First-principles data

cubic NiO(100)/monoclinic V2Se9(110) was studied in r²SCAN+rVV10, where its work of separation equals 0.67 J/m², its shortest distance across equals 2.33 Å and its interface dipole equals -0.64 eV. I4/mmm La2BiO2(103) on Fm-3m Li2S(110) was studied in r²SCAN+rVV10 with HSE06 band edges (remark: this method failed a lab check: a barrier's change between two metals on one substrate), where its electron barrier equals 1.77 eV and its hole barrier equals 2.56 eV. Within r²SCAN+rVV10, orthorhombic Co2Si(101)/tetragonal Pb2ZrTiO6(100) [perovskite (110)] is found to have a shortest distance across of 1.69 Å and an interface dipole of 0.91 eV. Within r2SCAN, a film of Pt2Si on Ge(111) is found to have an interface energy of -0.11 J/m². a film of TaPd2 on Ge(001) was studied in r²SCAN with HSE06 band edges (remark: this method failed its lab check), where its electron barrier equals 0.61 eV and its hole barrier equals 0.04 eV. Within HSE06 with r²SCAN's spin-orbit shift, a MoS2/WS2 heterobilayer is found to have a computed lower sheet's gap of 2.044 eV and a computed upper sheet's gap of 2.074 eV. Within r²SCAN+rVV10, Fd-3m LaNi2(111) on P63/mmc Ti(0001) is found to have a work of separation of 3.04 J/m², a shortest distance across of 2.63 Å and a contact potential of -1.28 eV. the β-AlGa0.75In0.25O3/β-Ga1.75In0.25O3 heterojunction (substrate: β-Ga2O3(001)) was studied in a dielectric-dependent hybrid + spin-orbit coupling (remark: this method failed a lab check: barrier for holes), where its hole barrier from the first layer into the second equals -0.143 eV. GaN covered by Y0.9Ta0.1O1.6 was studied in r²SCAN with hybrid band edges (remark: a learned potential made the glass), where its hole barrier equals 1.193 eV. the hexagonal CdS(10-10)/tetragonal ZrSiO4(100) interface was studied in r²SCAN+rVV10 with HSE06 band edges, where its valence offset (film less substrate) equals 3.06 eV and its conduction offset (film less substrate) equals -1.23 eV. 3C-SiC covered by GeO2 was studied in dielectric-dependent PBE0 (remark: a learned potential made the glass; this method failed its lab check), where its computed insulator gap equals 6.645 eV. a cubic Bi2Ir2O7(111) contact to GaSe(0001) [P-6m2] was studied in r²SCAN+rVV10 with HSE06 band edges (remark: this method failed a lab check: a barrier's change between two metals on one substrate), where its electron barrier equals 0.24 eV and its hole barrier equals 1.54 eV. Within r²SCAN+rVV10 with HSE06 band edges, a trigonal ZrTe2(0001) contact to tetragonal HfO2(101) (remark: this method failed a lab check: a barrier's change between two metals on one substrate) is found to have an electron barrier of 3.16 eV and a hole barrier of 3.14 eV. the Ga0.1875Al0.8125P/AlP heterojunction (substrate: GaP(001)) was studied in HSE06 + spin-orbit coupling, where its electron barrier from the first layer into the second equals -0.110 eV, its hole barrier from the first layer into the second equals 0.106 eV, its computed first layer's gap equals 2.208 eV and its computed second layer's gap equals 2.204 eV. P63/mmc La(0001) on Pmn21 Cu2HgSiS4(010) was studied in r²SCAN+rVV10, where its shortest distance across equals 2.84 Å and its interface dipole equals -1.78 eV. Within r2SCAN, 4H-SiC covered by Hf0.9Sc0.1O1.95 (remark: a learned potential made the glass) is found to have an insulator density of 8.464 g/cm³ and an insulator's optical permittivity of 4.087.